Calculated properties

We ran hybrid DFT (HSE06) on the (100) surface of CaCuO2 (space group P4/mmm) (ending in CaO over CuO, from the bulk band edges) and found that its ionization potential is 4.57 eV.
We ran r²SCAN+rVV10 on the (011) surface of Rb₂AgVS₄ (space group Fddd, no. 70) (Rb termination above S) and found that its mean of the two principal surface stresses (tension positive) is 0.2 N/m.